Calculated properties

r2SCAN gives N on O's site near the interface of amorphous Al2O3 on amorphous InGaZnO4 (0.4 Å into the amorphous Al2O3 from interface 2, at a site bonded to 2 Al + 2 In) (remark: one site in one model; shallow levels aren't counted; includes a wider rearrangement of the stack; a more oxidized form may be more stable) a stable charge state at the VBM of amorphous InGaZnO$_{4}$ of 5 e and a charge state of lowest formation energy at the conduction band minimum of amorphous InGaZnO$_{4}$ of -1 e.